Simulation summary

Ca2P [R-3m, no. 166], (11-20) facet, 6.2 Å slab by r2SCAN → E_vac − E_F 2.73 eV
anti-ThCr2Si2-type La2BiO2, (101) facet, 3.9 Å slab by PBE → E_vac − E_F 2.78 eV
Ba2N [R-3m], (11-20) surface, 7.8 Å film by r2SCAN → E_vac − E_F 1.87 eV
MnP-type NiGe, (010) facet, 7.0 Å slab by LDA → E_vac − E_F 4.55 eV